Compound	Symmetry	System	Theory	Remark	Result
Mg3O7Zn4	Cm	Cm ordering, 52% unlike pairs	r2SCAN	-	E − E(Cm order, 48% unlike pairs) -0.375 meV atom⁻¹
TlBiI4	Cmmm	-	PBE0@PBE	-	calculated band gap 2.10 eV
AlInN2	Cm	uniaxial [010] strain of +3.6%	PBE	-	reciprocal of the direction-averaged inverse hole effective mass 0.402 m₀; strain energy E_s 10.50 meV atom⁻¹; tension-positive uniaxial stress 7.082 GPa
Sn2GeSi3N8	Pm	-	PBE	doubtful	reciprocal of the direction-averaged inverse hole effective mass 2.479 m₀